Computed values

formula  space group  system  theory  remark  result  experiment
VTaC2  #187  -  DFT-PBE  -  electronic density of states near the Fermi level (within about 0.2 eV) 0.955 states/eV per atom; mean Fermi speed 2.760 10⁵ m/s  -
Al2LaAs2  #164  -  DFT-PBE  -  electronic density of states near the Fermi level (within about 0.2 eV) 0.606 states/eV per atom  -
ordered Hf0.5Zr0.5N  #187  -  DFT (LDA)  -  electronic density of states near the Fermi level (within about 0.2 eV) 0.253 states/eV per atom; mean Fermi speed 5.104 10⁵ m/s  -
rock salt lanthanum monotelluride  #225  -4.5% biaxial strain in the (111) plane, other dimensions held  DFT-r2SCAN  -  electronic density of states near the Fermi level (within about 0.2 eV) 0.588 states/eV per atom; mean Fermi speed 7.296 10⁵ m/s; strain energy 57.71 meV per atom; avg. in-plane stress (+ = tension) -6.643 GPa  -
CsCl-type PdMg  #221  +1% biaxial strain in the (001) plane  RPBE  -  electronic density of states near the Fermi level (within about 0.2 eV) 0.387 states/eV per atom; ħω_p (directional average) 7.240 eV; ħω_p,ab 7.722 eV; Drude plasma frequency for light polarized along c 6.165 eV; direction-averaged ρλ 8.988 10⁻¹⁶ Ω m²; ab-plane ρ × λ 8.389 10⁻¹⁶ Ω m²  -
WC-type molybdenum monocarbide  -  -  WC  -  electronic density of states near the Fermi level (within about 0.2 eV) 0.213 states/eV per atom; mean Fermi speed 5.635 10⁵ m/s  -
Na2In  I4/mcm  -  optB88-vdW  doubtful  electronic density of states near the Fermi level (within about 0.2 eV) 0.395 states/eV per atom  -
hexagonal close-packed lutecium  -  at 0.5 GPa  DFT-PBE  -  electronic density of states near the Fermi level (within about 0.2 eV) 1.695 states/eV per atom; mean Fermi speed 3.060 10⁵ m/s  -
CuTi  #123  on the lattice of TiAl  PW91  -  electronic density of states near the Fermi level (within about 0.2 eV) 1.448 states/eV per atom; mean Fermi speed 3.375 10⁵ m/s  -
B2 rhodium aluminide  #221  -1.5% uniaxial strain along [111]  DFT-PBEsol  -  electronic density of states near the Fermi level (within about 0.2 eV) 0.254 states/eV per atom; mean Fermi speed 5.326 10⁵ m/s; ħω_p (directional average) 4.918 eV; ħω_p,ab 4.924 eV; Drude plasma frequency for light polarized along c 4.908 eV; direction-averaged ρλ 17.00 10⁻¹⁶ Ω m²  -
VTa2CN2  #156  -  DFT (LDA)  -  electronic density of states near the Fermi level (within about 0.2 eV) 0.483 states/eV per atom  -
δ′-Ti2N  I41/amd  -  DFT-PBEsol  -  electronic density of states near the Fermi level (within about 0.2 eV) 0.411 states/eV per atom; ħω_p (directional average) 3.046 eV; ħω_p,ab 3.204 eV; Drude plasma frequency for light polarized along c 2.702 eV; direction-averaged ρλ 18.16 10⁻¹⁶ Ω m²; ab-plane ρ × λ 15.94 10⁻¹⁶ Ω m²  -
Al2NP  R-3m  -  DFT (LDA)  -  electronic density of states near the Fermi level (within about 0.2 eV) 0.205 states/eV per atom; mean Fermi speed 8.242 10⁵ m/s  -
B1 yttrium monoselenide  -  -  DFT-PBE  -  electronic density of states near the Fermi level (within about 0.2 eV) 0.517 states/eV per atom; mean Fermi speed 8.133 10⁵ m/s; ħω_p (directional average) 6.296 eV; direction-averaged ρλ 10.65 10⁻¹⁶ Ω m²  -
ordered Ta0.5Nb0.5B  #187  -  DFT-r2SCAN  -  electronic density of states near the Fermi level (within about 0.2 eV) 0.128 states/eV per atom; ħω_p (directional average) 2.710 eV; ħω_p,ab 2.158 eV; Drude plasma frequency for light polarized along c 3.567 eV; direction-averaged ρλ 39.94 10⁻¹⁶ Ω m²; ab-plane ρ × λ 57.46 10⁻¹⁶ Ω m²  -
RuTi  #221  on the lattice of ZrRu  DFT-PBEsol  -  electronic density of states near the Fermi level (within about 0.2 eV) 0.285 states/eV per atom; ħω_p (directional average) 3.829 eV; direction-averaged ρλ 20.44 10⁻¹⁶ Ω m²  -
γ-vanadium dihydride  #225  -0.5% biaxial strain in the (001) plane  DFT-PBEsol  -  electronic density of states near the Fermi level (within about 0.2 eV) 0.449 states/eV per atom; mean Fermi speed 3.576 10⁵ m/s; ħω_p (directional average) 5.194 eV; ħω_p,ab 5.161 eV; Drude plasma frequency for light polarized along c 5.258 eV; direction-averaged ρλ 7.031 10⁻¹⁶ Ω m²  -
VNbCS  R3m  -  WC  -  electronic density of states near the Fermi level (within about 0.2 eV) 0.534 states/eV per atom; mean Fermi speed 3.515 10⁵ m/s  -
CsCl-type ruthenium monoaluminide  -  at 5 GPa  DFT-PBEsol  -  electronic density of states near the Fermi level (within about 0.2 eV) 0.754 states/eV per atom; mean Fermi speed 5.816 10⁵ m/s; ħω_p (directional average) 8.010 eV; direction-averaged ρλ 5.451 10⁻¹⁶ Ω m²  -
In2PdNi3  #187  -  DFT-r2SCAN  -  electronic density of states near the Fermi level (within about 0.2 eV) 0.799 states/eV per atom; ħω_p (directional average) 3.758 eV; ħω_p,ab 3.995 eV; Drude plasma frequency for light polarized along c 3.234 eV; direction-averaged ρλ 11.93 10⁻¹⁶ Ω m²; ab-plane ρ × λ 10.68 10⁻¹⁶ Ω m²  -
Be (beryllium)  #194  -  DFT-PBEsol  -  electronic density of states near the Fermi level (within about 0.2 eV) 0.059 states/eV per atom; modulus of rigidity (Hill average) 158.4 GPa; aggregate Young's modulus Y (VRH) 333.5 GPa; stiffness matrix element C11 317.8 GPa; stiffness matrix element C12 31.31 GPa; stiffness matrix element C13 10.39 GPa  shear modulus 143 GPa (hcp), Young's modulus 293 GPa (hcp), C11 292 GPa (single crystal), C12 26.7 GPa (hcp, single crystal), C13 14 GPa (single crystal, 298 K, adiabatic)
In2ScGaN4  #119  -  optB88-vdW  -  electronic density of states near the Fermi level (within about 0.2 eV) 0.013 states/eV per atom  -
AlCu2Ti  #99  -  DFT-r2SCAN  -  electronic density of states near the Fermi level (within about 0.2 eV) 0.579 states/eV per atom; mean Fermi speed 3.940 10⁵ m/s; modulus of rigidity (Hill average) 49.48 GPa; aggregate Young's modulus Y (VRH) 132.7 GPa; stiffness matrix element C11 169.0 GPa; stiffness matrix element C12 121.5 GPa  -
L12 ZrIr3  Pm-3m  -  SCAN  -  electronic density of states near the Fermi level (within about 0.2 eV) 0.620 states/eV per atom; mean Fermi speed 5.441 10⁵ m/s  -